DFT results

r2SCAN+rVV10 predicts that Mo(NtBu)2(NMe2)2 adsorbed on bare RuO2(110) (adsorbed as the whole molecule, 0.85 per square nanometre) (remark: partly dissociated, with a bond stretched by over 18%; the slab's magnetism is unchecked; the slab's magnetism is probably much exaggerated; at best metastable, as a reacted form is lower in r2SCAN+rVV10) has a deformation energy of the surface of 1.91 eV, a deformation energy of the adsorbate of 4.22 eV, an interaction energy of the deformed adsorbate and surface of -9.37 eV and a nonlocal dispersion term of the adsorption energy of -1.61 eV.